Computed values

Task: estimate the PBEsol result for Ti₄MnBi₂ (100) in I4/mcm (film thickness 10.4 Å).
Answer: surface energy per unit area 1.5 J m-2

Task: estimate the r2SCAN+SOC result for NbW₃Mo₂ (010) in Imma (film thickness 9.5 Å).
Answer: electron work function 4.2 eV

Task: estimate the r2SCAN result for FeIr2Rh in I-4m2.
Answer: volume per atom 14 Å³/atom

Task: estimate the PBEsol result for Rb₄KF₅ (100) in I4/mmm (film thickness 5.9 Å).
Answer: electron affinity (EA) 1.0 eV